DD-PBE0 run on substitutional fluorine impurity (F_O) in amorphous InGaZnO4 prepared by melt quenching at 270 K/ps, O site coordinated by one Ga (1.83 Å), one Zn (2.02 Å) and two In (2.14, 2.21 Å) in the pristine host, Fermi level at CBM, relative to ½F2 and ½O2 (remark: a learned potential made the glass; not checked against measurements; one site in one model; includes a lasting rearrangement of the glass) finished: defect formation energy, q = -1 = 0.75 eV